LDA predicts that Ba:HfO$_{2}$ in the antipolar Pbca phase, 3.12 cation% Ba, with compensating V_O on 1.56% of O sites (epitaxially strained to the (111) plane of the polar phase at +2% biaxial strain, in its own lowest-energy orientation, single Hf$_{31}$BaO$_{63}$ SQS) (remark: not checked against measurements) has a shortest edge of the pseudocubic cell of 5.016 Å, a middle edge of the pseudocubic cell of 5.068 Å and a longest edge of the pseudocubic cell of 5.243 Å. HSE06 predicts that tetragonal (P42/nmc) Hf0.5Zr0.5O2 with Nb on 12.5% of the cation sites and compensating vacancies on 3.12% of the cation sites (stress-free, one quasi-random Zr14Hf13Nb4O64 cell) (remark: not checked against measurements; the tetragonal cell is distorted, and is tetragonal only on average) has a shortest edge of the pseudocubic cell of 5.055 Å, a middle edge of the pseudocubic cell of 5.071 Å and a longest edge of the pseudocubic cell of 5.214 Å. r2SCAN predicts that tetragonal P42/nmc Hf$_{0.5}$Zr$_{0.5}$O$_{2}$ with Y substituting 6.25% of the cation sites and F substituting 3.12% of the anion sites (stress-free, Hf$_{15}$Zr$_{15}$Y$_{2}$O$_{62}$F$_{2}$ SQS supercell, one configuration) (remark: not checked against measurements; the tetragonal cell is distorted, and is tetragonal only on average; the atoms moved further after the cell was relaxed, which leaves some stress) has a shortest edge of the pseudocubic cell of 5.098 Å, a middle edge of the pseudocubic cell of 5.106 Å and a longest edge of the pseudocubic cell of 5.225 Å. PBEsol gives oxygen-deficient antipolar Pbca ZrO$_{2}$ with cation fractions of 6.25% La and 3.12% Ce compensated by vacancies at 1.56% of the oxygen positions (stress-free, Zr$_{29}$La$_{2}$CeO$_{63}$ SQS supercell, one configuration) (remark: not checked against measurements) a shortest edge of the pseudocubic cell of 5.067 Å, a middle edge of the pseudocubic cell of 5.138 Å and a longest edge of the pseudocubic cell of 5.277 Å. LDA predicts that tetragonal (P42/nmc) ZrO2 with Ce on 12.5% of the cation sites (clamped to the polar phase's (001) plane at +2% biaxial strain, in its own lowest orientation, one quasi-random Zr28Ce4O64 cell) (remark: not checked against measurements; the tetragonal cell is distorted, and is tetragonal only on average) has a shortest edge of the pseudocubic cell of 5.123 Å, a middle edge of the pseudocubic cell of 5.169 Å and a longest edge of the pseudocubic cell of 5.348 Å. r2SCAN predicts that antipolar orthorhombic Pbca HfO$_{2}$ with a silicon cation fraction of 12.5% (stress-free, Hf$_{28}$Si$_{4}$O$_{64}$ SQS supercell, one configuration) (remark: not checked against measurements) has a shortest edge of the pseudocubic cell of 4.992 Å, a middle edge of the pseudocubic cell of 5.064 Å and a longest edge of the pseudocubic cell of 5.146 Å. LDA gives monoclinic (P21/c) HfO2 with Y on 12.5% of the cation sites and Nb on 12.5% of the cation sites (stress-free, one quasi-random Hf24Y4Nb4O64 cell) (remark: not checked against measurements) a shortest edge of the pseudocubic cell of 5.065 Å, a middle edge of the pseudocubic cell of 5.166 Å and a longest edge of the pseudocubic cell of 5.220 Å. r2SCAN+rVV10 predicts that tetragonal P42/nmc HfO$_{2}$ with Al substituting 12.5% of the cation sites and F substituting 6.25% of the anion sites (stress-free, Hf$_{28}$Al$_{4}$O$_{60}$F$_{4}$ SQS supercell, one configuration) (remark: not checked against measurements; the tetragonal cell is distorted, and is tetragonal only on average) has a shortest edge of the pseudocubic cell of 5.002 Å, a middle edge of the pseudocubic cell of 5.037 Å and a longest edge of the pseudocubic cell of 5.191 Å. r2SCAN+rVV10 gives tetragonal (P42/nmc) HfO2 with Si on 6.25% of the cation sites (clamped to the polar phase's (111) plane at +2% biaxial strain, in its own lowest orientation, one quasi-random Hf30Si2O64 cell) (remark: not checked against measurements; the tetragonal cell is distorted, and is tetragonal only on average) a shortest edge of the pseudocubic cell of 5.023 Å, a middle edge of the pseudocubic cell of 5.114 Å and a longest edge of the pseudocubic cell of 5.198 Å. r2SCAN gives La/Ta co-doped tetragonal HfO$_{2}$ (P42/nmc) with 12.5% La and 12.5% Ta on the cation sites (stress-free, Hf$_{24}$La$_{4}$Ta$_{4}$O$_{64}$ SQS supercell, one configuration) (remark: not checked against measurements; the tetragonal cell is distorted, and is tetragonal only on average) a shortest edge of the pseudocubic cell of 5.132 Å, a middle edge of the pseudocubic cell of 5.153 Å and a longest edge of the pseudocubic cell of 5.291 Å. r2SCAN gives oxygen-deficient tetragonal Hf$_{0.5}$Zr$_{0.5}$O$_{2}$ (P42/nmc), 4.69% of O sites vacant with no charge compensation (stress-free, Hf$_{16}$Zr$_{16}$O$_{61}$ SQS supercell, one configuration) (remark: not checked against measurements) a shortest edge of the pseudocubic cell of 5.066 Å, a middle edge of the pseudocubic cell of 5.068 Å and a longest edge of the pseudocubic cell of 5.197 Å. r2SCAN+rVV10 gives tetragonal (P42/nmc) ZrO$_{2}$ co-doped with La on 12.5% and Ti on 6.25% of the cation sites, with compensating vacancies on 3.12% of the O sites (stress-free, Zr$_{26}$La$_{4}$Ti$_{2}$O$_{62}$ SQS supercell, one configuration) (remark: not checked against measurements; the tetragonal cell is distorted, and is tetragonal only on average) a shortest edge of the pseudocubic cell of 5.147 Å, a middle edge of the pseudocubic cell of 5.187 Å and a longest edge of the pseudocubic cell of 5.193 Å. r2SCAN predicts that tetragonal (P42/nmc) Hf0.5Zr0.5O2 with Ti on 6.25% of the cation sites (clamped to the polar phase's (001) plane at 0% biaxial strain, in its own lowest orientation, one quasi-random Hf15Zr15Ti2O64 cell) (remark: not checked against measurements) has a shortest edge of the pseudocubic cell of 5.031 Å, a middle edge of the pseudocubic cell of 5.083 Å and a longest edge of the pseudocubic cell of 5.265 Å. r2SCAN predicts that Pb:HfO$_{2}$ in the antipolar Pbca phase, 9.38 cation% Pb, with compensating V_O on 4.69% of O sites (stress-free, Hf$_{29}$Pb$_{3}$O$_{61}$ SQS supercell, one configuration) (remark: not checked against measurements) has a shortest edge of the pseudocubic cell of 5.047 Å, a middle edge of the pseudocubic cell of 5.141 Å and a longest edge of the pseudocubic cell of 5.272 Å. HSE06 gives ZrO$_{2}$ with the monoclinic P21/c structure, Ba acceptors on 9.38% of the cation sublattice, O-site vacancies (4.69%) providing charge compensation (stress-free, Zr$_{29}$Ba$_{3}$O$_{61}$ SQS supercell, one configuration) (remark: not checked against measurements) a shortest edge of the pseudocubic cell of 5.181 Å, a middle edge of the pseudocubic cell of 5.278 Å and a longest edge of the pseudocubic cell of 5.365 Å. r2SCAN+rVV10 predicts that silicon-doped tetragonal HfO$_{2}$ (P42/nmc) with 6.25% of cation sites taken by Si and 1.56% of O sites empty without charge compensation (stress-free, Hf$_{30}$Si$_{2}$O$_{63}$ SQS supercell, one configuration) (remark: not checked against measurements; the tetragonal cell is distorted, and is tetragonal only on average) has a shortest edge of the pseudocubic cell of 5.023 Å, a middle edge of the pseudocubic cell of 5.038 Å and a longest edge of the pseudocubic cell of 5.177 Å. LDA predicts that antipolar orthorhombic (Pbca) Hf$_{0.5}$Zr$_{0.5}$O$_{2}$ co-doped with 6.25 cat.% Al and 6.25 cat.% Ta (stress-free, Hf$_{14}$Zr$_{14}$Al$_{2}$Ta$_{2}$O$_{64}$ SQS supercell, one configuration) (remark: not checked against measurements) has a shortest edge of the pseudocubic cell of 4.935 Å, a middle edge of the pseudocubic cell of 4.991 Å and a longest edge of the pseudocubic cell of 5.162 Å. r2SCAN gives tetragonal (P42/nmc) ZrO2 with Sc on 6.25% of the cation sites and compensating vacancies on 1.56% of the O sites (clamped to the polar phase's (111) plane at +3% biaxial strain, in its own lowest orientation, one quasi-random Zr30Sc2O63 cell) (remark: not checked against measurements; the tetragonal cell is distorted, and is tetragonal only on average) a shortest edge of the pseudocubic cell of 5.142 Å, a middle edge of the pseudocubic cell of 5.153 Å and a longest edge of the pseudocubic cell of 5.272 Å. LDA predicts that antipolar orthorhombic (Pbca) HfO2 with Zr on 25% of the cation sites, with the dopants filling adjacent cation planes in turn, normal to the polar phase's c axis (unstrained Hf$_{24}$Zr$_{8}$O$_{64}$ supercell) has a shortest edge of the pseudocubic cell of 4.958 Å, a middle edge of the pseudocubic cell of 5.009 Å and a longest edge of the pseudocubic cell of 5.185 Å. LDA gives Hf$_{0.5}$Zr$_{0.5}$O$_{2}$ with the monoclinic P21/c structure, Mn acceptors on 6.25% of the cation sublattice, O-site vacancies (3.12%) providing charge compensation (stress-free, Hf$_{15}$Zr$_{15}$Mn$_{2}$O$_{62}$ SQS supercell, one configuration) (remark: not checked against measurements) a shortest edge of the pseudocubic cell of 5.077 Å, a middle edge of the pseudocubic cell of 5.146 Å and a longest edge of the pseudocubic cell of 5.235 Å. r2SCAN gives oxygen-deficient antipolar Pbca ZrO$_{2}$ with cation fractions of 6.25% Y and 3.12% Ti compensated by vacancies at 1.56% of the oxygen positions (stress-free, Zr$_{29}$Y$_{2}$TiO$_{63}$ SQS supercell, one configuration) (remark: not checked against measurements) a shortest edge of the pseudocubic cell of 5.071 Å, a middle edge of the pseudocubic cell of 5.100 Å and a longest edge of the pseudocubic cell of 5.276 Å. LDA predicts that ZrO$_{2}$ with the monoclinic P21/c structure, Ga acceptors on 6.25% of the cation sublattice, O-site vacancies (1.56%) providing charge compensation (epitaxially strained to the (001) plane of the polar phase at +1% biaxial strain, in its own lowest-energy orientation, single Zr$_{30}$Ga$_{2}$O$_{63}$ SQS) (remark: not checked against measurements) has a shortest edge of the pseudocubic cell of 5.057 Å, a middle edge of the pseudocubic cell of 5.137 Å and a longest edge of the pseudocubic cell of 5.249 Å. LDA gives antipolar orthorhombic Pbca ZrO$_{2}$ (epitaxially strained to the (111) plane of the polar phase at -2% biaxial strain, in its own lowest-energy orientation) (remark: not checked against measurements) a shortest edge of the pseudocubic cell of 4.959 Å, a middle edge of the pseudocubic cell of 4.995 Å and a longest edge of the pseudocubic cell of 5.171 Å. PBEsol gives HfO$_{2}$ with the monoclinic P21/c structure, Gd acceptors on 6.25% of the cation sublattice, O-site vacancies (1.56%) providing charge compensation (epitaxially strained to the (001) plane of the polar phase at -2% biaxial strain, in its own lowest-energy orientation, single Hf$_{30}$Gd$_{2}$O$_{63}$ SQS) (remark: not checked against measurements) a shortest edge of the pseudocubic cell of 4.935 Å, a middle edge of the pseudocubic cell of 5.142 Å and a longest edge of the pseudocubic cell of 5.382 Å. PBEsol gives Ba/Nb co-doped tetragonal HfO$_{2}$ (P42/nmc) with 3.12% Ba and 6.25% Nb on the cation sites (stress-free, Hf$_{29}$Nb$_{2}$BaO$_{64}$ SQS supercell, one configuration) (remark: not checked against measurements; the tetragonal cell is distorted, and is tetragonal only on average) a shortest edge of the pseudocubic cell of 5.088 Å, a middle edge of the pseudocubic cell of 5.091 Å and a longest edge of the pseudocubic cell of 5.161 Å. LDA predicts that silicon-doped ZrO$_{2}$, monoclinic P21/c polymorph, 18.8% cation-site doping (stress-free, Zr$_{26}$Si$_{6}$O$_{64}$ SQS supercell, one configuration) (remark: not checked against measurements; the monoclinic phase is strongly distorted; a more distorted form of the stress-free monoclinic phase is lower) has a shortest edge of the pseudocubic cell of 5.007 Å, a middle edge of the pseudocubic cell of 5.023 Å and a longest edge of the pseudocubic cell of 5.262 Å. PBEsol gives tetragonal (P42/nmc) Hf$_{0.5}$Zr$_{0.5}$O$_{2}$ co-doped with Y on 3.12% and Sc on 3.12% of the cation sites, with compensating vacancies on 1.56% of the O sites (stress-free, Hf$_{15}$Zr$_{15}$YScO$_{63}$ SQS supercell, one configuration) (remark: not checked against measurements) a shortest edge of the pseudocubic cell of 5.064 Å, a middle edge of the pseudocubic cell of 5.066 Å and a longest edge of the pseudocubic cell of 5.158 Å. LDA gives Al-doped polar orthorhombic ZrO$_{2}$ (Pca2₁) with Al on 6.25% of cation sites and charge-compensating vacancies on 1.56% of O sites (epitaxially strained to the (001) plane of the polar phase at -2% biaxial strain, in its own lowest-energy orientation, single Zr$_{30}$Al$_{2}$O$_{63}$ SQS) (remark: not checked against measurements) a shortest edge of the pseudocubic cell of 4.900 Å, a middle edge of the pseudocubic cell of 5.086 Å and a longest edge of the pseudocubic cell of 5.209 Å. PBEsol predicts that Mg:Hf$_{0.5}$Zr$_{0.5}$O$_{2}$ in the antipolar Pbca phase, 9.38 cation% Mg, with compensating V_O on 4.69% of O sites (stress-free, Zr$_{15}$Hf$_{14}$Mg$_{3}$O$_{61}$ SQS supercell, one configuration) (remark: not checked against measurements) has a shortest edge of the pseudocubic cell of 5.021 Å, a middle edge of the pseudocubic cell of 5.075 Å and a longest edge of the pseudocubic cell of 5.174 Å. LDA gives HfO$_{2}$ in the tetragonal P42/nmc phase with 3.12% anion-site N substitution and compensating vacancies on 1.56% of the O sites (unstrained Hf$_{32}$O$_{61}$N$_{2}$ supercell) (remark: not checked against measurements) a shortest edge of the pseudocubic cell of 5.007 Å, a middle edge of the pseudocubic cell of 5.010 Å and a longest edge of the pseudocubic cell of 5.083 Å. r2SCAN gives t-phase HfO$_{2}$ (P42/nmc) with 6.25% Al (cation-site basis) and 1.56% compensating O vacancies (O-site basis) (epitaxially strained to the (001) plane of the polar phase at -3% biaxial strain, in its own lowest-energy orientation, single Hf$_{30}$Al$_{2}$O$_{63}$ SQS) (remark: not checked against measurements; the tetragonal cell is distorted, and is tetragonal only on average) a shortest edge of the pseudocubic cell of 4.860 Å, a middle edge of the pseudocubic cell of 5.086 Å and a longest edge of the pseudocubic cell of 5.252 Å. LDA gives antipolar orthorhombic (Pbca) ZrO2 with Lu on 12.5% of the cation sites and compensating vacancies on 3.12% of the O sites (stress-free, one quasi-random Zr28Lu4O62 cell) (remark: not checked against measurements) a shortest edge of the pseudocubic cell of 5.033 Å, a middle edge of the pseudocubic cell of 5.070 Å and a longest edge of the pseudocubic cell of 5.197 Å.